At the rev-vdW-DF2 level, the loss of one O atom from adsorbed CF2O to the Ir(111) surface, leaving CF2* and O* (remark: this method missed its lab check) shows an activation energy from the adsorbed reactant of 0.78 eV and a transition-state level on the energy profile, with the gas-phase reactant as zero of 0.30 eV.